First-principles data

B2GP-PLYP-D3(BJ)//ωB97X-D3(BJ) predicts that the gas-phase dissociative electron attachment e⁻ + GeMeBr → GeBr⁻ + CH3 (remark: not checked against measurements) has a thermochemical threshold at 0 K of 1.31 eV. ωB97M(2)//PBE0-D3(BJ) gives the gas-phase reaction YCl3(AsH3) → YCl3 + AsH3 (remark: not checked against measurements) a bond strength as the dissociation enthalpy at T = 298 K of 73.2 kJ/mol. r²SCAN on HSE06 geometries predicts that a gallium–boron defect pair (GaSi–BSi) in alpha-quartz SiO2 in P3_221 (charge -1, spin 1/2, about C1 symmetry, nucleus: Si with 4 O at 1.60 to 1.62 Å, 3.56 Å from the atom with the most spin) has a net unpaired spin inside the atomic Voronoi polyhedron of 0.001 electrons. r²SCAN+rVV10 gives SiMe3(NMe2) adsorbed on 4H-SiC(0001), with one H on each top Si atom (molecular adsorbate, areal density 1.02 nm⁻²) a deformation energy of the surface of 0.00 eV, an adsorbate distortion energy of 0.00 eV, an adsorbate-slab interaction energy, excluding deformation energies of -0.40 eV and an E_c^nl contribution to E_ads of -0.34 eV. scalar-relativistic MP2 predicts that an isolated pair of neutral Be and Cr atoms (lowest electronic state found, relative to the separate atoms) (remark: not checked against measurements) has an interatomic potential at 0.7 Å of 84.26 eV, an interatomic potential at 0.8 Å of 49.45 eV, an interatomic potential at 0.9 Å of 29.72 eV, an interatomic potential at 1 Å of 18.86 eV, an interatomic potential at 1.1 Å of 13.11 eV and an interatomic potential at 1.2 Å of 9.491 eV. rev-vdW-DF2 gives the reaction Ni(tmeda)Cl2(g) + 2 SiH4(g) → NiSi(s) + tmeda(g) + SiCl2(g) + 4 H2(g) (tmeda: tetramethylethylenediamine) (remark: this method missed its lab check, putting depositions too far uphill) a ZPE-uncorrected reaction energy (electronic energies only) of -0.76 eV, a thermodynamic driving force as ΔG of reaction at 200 °C, each gas at 1 bar of -2.95 eV, a thermodynamic driving force as ΔG of reaction at 300 °C, each gas at 1 bar of -3.35 eV and a thermodynamic driving force as ΔG of reaction at 400 °C, each gas at 1 bar of -3.75 eV. r²SCAN+rVV10//rev-vdW-DF2 predicts that CH2C(CH)CH2* → CH2C(C)CH2* + H* on the Si-terminated tetragonal MoSi2(112) surface (remark: the same calculation in rev-vdW-DF2 missed its lab check) has an intrinsic activation energy of the surface step, from the adsorbed reactant of 1.37 eV. HSE06 gives polar orthorhombic (Pca21) Hf0.5Zr0.5O2 with Sn on 6.25% of the cation sites and uncompensated vacancies on 3.12% of the O sites (stress-free, one quasi-random Hf15Zr15Sn2O62 cell, single domain, axis 1 the long one and 3 along the polarization as counted from fluorite) (remark: not checked against measurements) an e33 piezoelectric coefficient of -1.11 C m⁻², an e31 piezoelectric coefficient of -1.97 C m⁻², an e32 piezoelectric coefficient of -1.66 C m⁻², an e15 piezoelectric coefficient of -0.42 C m⁻² and an e24 piezoelectric coefficient of 0.53 C m⁻². r2SCAN predicts that Mg migration by the interstitial mechanism in diamond-cubic Ge in Fd-3m (path: the lowest for long-range travel, charge +2) (remark: this method missed its lab check) has an E_m(ΔV/V_0 = -1.5%, hydrostatic strain) of 0.817 eV, an E_m(ΔV/V_0 = +1.5%, hydrostatic strain) of 0.744 eV, a lowest migration barrier over all orientations under -2% biaxial strain in the (001) plane of 0.842 eV, a lowest migration barrier over all orientations under +2% biaxial strain in the (001) plane of 0.716 eV, a migration energy at -1% strain under uniaxial stress along [110], most favorable orientation of 0.778 eV and a migration energy at +1% strain under uniaxial stress along [110], most favorable orientation of 0.749 eV. binary-encounter-Bethe (BEB) theory on Hartree-Fock orbitals with an ωB97M-V threshold predicts that gaseous α-terpinene (name: 1-isopropyl-4-methyl-1,3-cyclohexadiene) (remark: not checked against measurements) has a ⟨σ_ion v⟩ for Maxwellian electrons at kT_e = 2 eV of 8.5e-16 m³/s, a ⟨σ_ion v⟩ for Maxwellian electrons at kT_e = 3 eV of 5.4e-15 m³/s, a ⟨σ_ion v⟩ for Maxwellian electrons at kT_e = 5 eV of 3.2e-14 m³/s and a ⟨σ_ion v⟩ for Maxwellian electrons at kT_e = 10 eV of 1.6e-13 m³/s. r2SCAN gives an isolated 1.78 nm thick (111) slab of Ir in Fm-3m (8 atomic layers thick, top surface covered by an ordered fluorine overlayer at 7.8 atoms nm⁻²) a vertical distance of fluorine above the slab's uppermost atom of 1.93 angstrom and a shortest F(ads)–Ir interatomic distance of 1.93 angstrom. transition-state theory on rev-vdW-DF2//r²SCAN+rVV10 predicts that the reaction HfCpCl3 → C5H4Cl3Hf* + H* (by C-H scission; HfCpCl3 = trichloro(cyclopentadienyl)hafnium) at a full inhibitor layer of (dimethylamino)trimethylsilane (bound by SiMe3(NMe2) → SiC5H14N* + ½ H2; 1.9 per nm²) on clean Ru(0001) surface (surface cell area 1.57 nm², p = 10 Pa) (remark: not checked against measurements; from a constrained structure, not a true saddle; the inhibitors move aside, over an unknown barrier; the top may be a constrained point on the way into the layer; with estimated vibrations) has a log10 of the forward rate constant from the adsorbed state (s⁻¹) at 250 °C of 3.4.